Calculated properties

Formula, Symmetry, Case, Method, Remark, Result
"Pca2₁ Hf₀.₅Zr₀.₅O₂ with 12.5% Al on cation sites, compensated by vacancies on 3.12% of O sites", -, "polar-phase (001) in-plane lattice, ε∥ = 0%, this phase in its lowest-energy epitaxial orientation, single quasirandom Hf₁₄Zr₁₄Al₄O₆₂ supercell", PBEsol, not checked against measurements; the best-oriented polar phase is strongly distorted, shortest axis of the pseudocubic unit cell 4.995 Å; intermediate pseudocubic lattice constant 5.027 Å; longest edge of the pseudocubic cell 5.218 Å
ordered Hf₀.₅Zr₀.₅O₂, Pc, "Si(Hf)-Oᵢ pair, polar orthorhombic phase, Hf and Zr in alternate (001) planes, charge -2, at a 3-fold site of O, C1 symmetry, local vibrational mode: the 3rd highest of 3 found about its light atoms, mostly of atoms other than the defect's O and Si", RPBE at r²SCAN's lattice, "its lab check passed, but had no case like this; may lie within the host's longitudinal optical band", harmonic frequency ω 807 cm-1
"Si₀.₅Ge₀.₅(100) with Si–OH and Ge–H on every dimer, alternating between the two sides of the row", -, "etch step (*Ge)2(*GeH)Si(OH) + HF(g) → (*Ge)(*GeH)SiF(OH) + *GeH (HF breaking the Si-Ge back bond), at the silicon atom that originally has one 1.66 Å Si-O bond and 2.38, 2.39 and 2.46 Å Si-Ge bonds, losing the 2.38 Å bond, 1.22 nm² per cell", r²SCAN+rVV10, this method missed its lab check on barriers; one random arrangement of the alloy, activation barrier relative to the adsorbed reactants 1.73 eV; ΔETS vs. isolated reactants 1.03 eV; backward barrier 1.76 eV
"O-deficient site (V_O) with 2 H added, close to the a-HfO₂/a-Al₂O₃ interface", -, "z = 0.1 Å into amorphous Al₂O₃, with z = 0 at interface 1", HISS, one site in one model; the defect moves or rebonds away from this site; a lower structure may be missing; a nearby site is lower; a lower state of another sort isn't counted; not checked against measurements, "EB (positive = exothermic binding) from 2 atomic H, same charge +2 on both sides of the reaction 3.29 eV"
Ir(111) slab with a p(2×2) array of O adatoms in threefold fcc positions (¼ monolayer), -, "surface Ir atom (bonded to O and 9 Ir, and to C of the adsorbate; 1.0 Å below the adsorbate-free surface's top heavy atom) beside intact adsorbed CoCp(CO)2, coverage = 0.98/nm2", r²SCAN ΔSCF on r²SCAN+rVV10 geometries, "its lab check passed, but had no case like this; at best metastable, as a reacted form is lower; a bond of the surface opens", BE(Ir 4f7/2) relative to the Fermi edge with single-line experimental calibration 61.07 eV; EB(Ir 4f7/2) − EB(substrate Ir 4f7/2) 0.26 eV; initial-state contribution to the Ir 4f7/2 core-level shift relative to the substrate peak 0.08 eV; core-hole screening contribution to the Ir 4f7/2 BE shift relative to the substrate signal 0.18 eV
dissociation of adsorbed Al(CH₃)₂Cl into adsorbed Al(CH₃)Cl and CH₃ on the Al/Ir-terminated IrAl(110) surface already bearing 7.8 CH₃ per nm², -, supercell area of 1.02 nm², rev-vdW-DF2, "this method missed its lab check on clean surfaces' barriers; the barrier may be too high, as the path starts above the reactants' lowest state; a structure isn't fully relaxed", "ETS − EIS, with the adsorbed reactant as initial state 2.47 eV; transition-state energy referenced to the vapour-phase reactant 1.88 eV"
O vacancy plus N close to the interface between Al₂O₃ and the (0001) face of Al₀.₂₅Ga₀.₇₅N, -, "Al₀.₂₅Ga₀.₇₅N(0001)/a-Al₂O₃, Ga face, interface 1, distance 0.8 Å into a-Al₂O₃", TASK, one site in one model; the same calculation in HSE06 missed its lab check, 0/-1 trap level above the Al₀.₂₅Ga₀.₇₅N valence band edge 1.87 eV
Ta2N, P-31m, "Cd on Ta's site, rich limits set by the pure elements or spontaneous vacancies, ignoring other compounds", optB86b-vdW on r²SCAN geometries, not checked against measurements, "Cd impurity formation energy in the Ta-rich limit, referenced to bulk Cd 3.29 eV; Cd impurity formation energy in the N-rich limit, referenced to bulk Cd 1.75 eV"
amorphous SiO2 with 4.1 Si-CH3 per nm², -, "C atom (in C11H20O2; bonded to 4 C; one of 2 alike) of reacted 2,2,6,6-tetramethyl-3,5-heptanedione (enol) (turned into C12H23O2 (with CH3 from the slab, on Si)), coverage 0.34 per nm²", r²SCAN ΔSCF on r²SCAN+rVV10 geometries, "not checked against measurements; one small patch, and a learned potential made the glass; other products may be lower", "core-level C 1s binding-energy shift (relative to C bonded to 4 C in gaseous Hthd, a mean over 2 such atoms) -1.11 eV; initial-state part of the C 1s shift (relative to C bonded to 4 C in gaseous Hthd, a mean over 2 such atoms) -0.49 eV; final-state (screening) part of the C 1s shift (relative to C bonded to 4 C in gaseous Hthd, a mean over 2 such atoms) -0.62 eV"
GaSb (space group F-43m) doped with 5.5×10²⁰ cm⁻³ Hg occupying 3.12% of the Ga sublattice, -, "periodic dopant array, charge state q = 0, cell fixed to the undoped r2SCAN+rVV10 lattice, no SOC", r²SCAN, the same calculation in HSE06 missed its lab check, "calculated hole-induced band gap change in the pristine host (jellium model, equal carrier density) 0.001 eV; increase in the absorption threshold energy on adding the same number of holes to the undoped host in jellium 0.487 eV; hole optical effective mass (undoped host, same hole concentration, jellium background) 0.321 m0; unscreened plasma energy of the undoped host at the same hole concentration with a jellium background 1.54 eV"
OsAl, Pm-3m, K on Os's site, r²SCAN, not checked against measurements, solution energy of K relative to bulk K and bulk Os 5.50 eV
gas-phase dissociative electron attachment e⁻ + Te(OH)(OtBu) → Te(OtBu) + OH⁻, -, -, r²SCAN-D4//ωB97X-D3(BJ), not checked against measurements, 0 K thermochemical limit for the reaction 1.16 eV
hydroxylated wurtzite ZnO(0001) surface with 5.6 OH per nm² in bridge sites, -, "Cl atom (bonded to Al, and to Zn of the surface; Cl-Al 2.38 Å, Cl-surface Zn 2.30 Å) of intact adsorbed AlCl3, coverage = 0.92/nm2", r²SCAN ΔSCF on r²SCAN+rVV10 geometries, "not checked against measurements; the slab has an unscreened polarization field; partly dissociated, with a bond stretched by over 18%; at best metastable, as a reacted form is lower; a bond of the surface opens", Cl 2p3/2 core-level shift (CLS) from the line of Cl bound to Al in gas-phase AlCl₃ -4.32 eV; initial-state term of ΔEB(Cl 2p3/2) relative to Cl attached to Al in AlCl₃ gas -2.67 eV; final-state contribution to the Cl 2p3/2 core-level shift relative to Cl bonded to Al in gas-phase AlCl₃ -1.65 eV
magnesia (MgO), -, "Br(O) center, defect charge of +1", r²SCAN + T-matrix, not checked against measurements; the defect's scattering is probably a little low; a charged defect's resonance can depend on the cell's size, "lowest resonant phonon-scattering frequency, sharp or broad, from the scattering phase shifts 5.2 THz"
post-reaction complex of the abstraction NiCl₂ + GeH₃ → NiCl + GeH₃Cl in the gas phase, -, doublet state, ωB97X-D3(BJ), -, α minus β electron population on the first reactant's atoms 0.98
monoclinic gallia, -, "Ti(Ga)-Zn(Ga) pair, charge state 0, at the Ga site coordinated by 6 O at 1.94–2.07 Å", r²SCAN, -, q_Bader(O) for one atom 1.3 Å from the defect center -1.20 e; q_Bader(O) for one atom 1.5 Å from the defect center -1.28 e; average Bader charge of 3 O atoms 2.5 Å from the defect center -1.29 e; q_Bader(O) for one atom 2.6 Å from the defect center -1.30 e; q_Bader(Ga) for one atom 2.7 Å from the defect center 2.00 e; average Bader charge of 2 O atoms 3.3 Å from the defect center -1.27 e
"monoclinic HfO₂, space group P21/c, doped with lanthanum (6.25% of cation sites) and containing 1.56% compensating oxygen vacancies", -, "polar-phase (111) in-plane lattice, ε∥ = +3%, this phase in its lowest-energy epitaxial orientation, single quasirandom Hf₃₀La₂O₆₃ supercell", LDA, not checked against measurements, ΔE vs. polar Pca21 film -40.2 meV per formula unit
rutile-phase TiO₂(110) without adsorbates, -, "reaction MeOH → OMe* + H* (dissociative adsorption), 1.15 nm² supercell", RPBE//r²SCAN+rVV10, not checked against measurements; sensitive to the slab's thickness, reactant adsorption energy (negative if bound) -0.41 eV; reaction energy relative to the separated reactants -0.57 eV
gas-phase dissociative ionization e⁻ + Al(EtCp)Me → Al(EtCp) + CH3⁺ + 2 e⁻, -, -, CCSD(T)//ωB97X-D3(BJ), not checked against measurements, 0 K thermochemical limit for the reaction 10.82 eV
adsorbate-free Ru (0001) facet, -, "C atom (bonded to H, 2 C and Mo; C-C 1.39 to 1.42 Å, C-Mo 2.40 Å; one of 5 alike) of intact adsorbed Mo(C6H6)2, coverage = 0.99/nm2", RPBE ΔSCF on r²SCAN+rVV10 geometries, "not checked against measurements; partly dissociated, with a bond stretched by over 18%; at best metastable, as a reacted form is lower; a charge-transfer final state, so the main line may lie higher", "core-level C 1s binding-energy shift (relative to C bonded to H, 2 C and Mo in gaseous Mo(C6H6)2, after adding the adsorbate-free surface's work function) -0.21 eV"
interstitial fluorine in amorphous indium gallium oxide (In:Ga = 1:5), -, "site where it relaxes to a fluoride ion in the -1 charge state, F coordinated to Ga (1.83 Å) and In (2.15 Å), Fermi level at the CBM, relative to ½F₂", DD-PBE0, a learned potential made the glass; not checked against measurements; one site in one model, E^f (q = -1) -3.81 eV
monoclinic ZrO2, P21/c, "N on O's site next to N on O's site, in its lowest form at each charge", DD-r²SCAN, not checked against measurements, "P_min (q = +4, EF at VBM), lowest principal value of the elastic dipole tensor Pij (P > 0 for expansion) 1.1 eV; second-largest principal value of the elastic dipole tensor Pij at q = +4 with the Fermi level at the valence band edge (positive sign for expansion) 12.3 eV; most positive principal value of the elastic dipole tensor for charge state +4, Fermi level pinned at the VBM (positive for an expansive defect) 18.7 eV"
interstitial F in the subsurface of Si-terminated ZrSi₂(021), -, "axes c < a < b, the most weakly bound atom of an adsorbed layer of 4.9 F atoms/nm² (3 per cell), with the others left on the surface, most stable site 2.58 to 5.16 Å deep", rev-vdW-DF2, -, greatest distance moved by a host atom under the combined influence of the cell's F atoms 0.86 Å; host-lattice strain energy per cell due to all F atoms 2.00 eV
"H₂S-covered zinc-blende ZnS(110) (one molecule per topmost Zn, degree of dissociation into SH and H equal to 1/3)", -, "band of the rock of SH2 bonded to Zn (mixed with the wag of SH2 bonded to Zn; the higher in wavenumber of 2 such; one mode per cell) at the reacting site after the step S-H* + MoO2Cl2 → S-MoO2Cl* + HCl, 1.2 nm² surface cell", PBEsol, the product may have lower forms, harmonic frequency ω 685 cm-1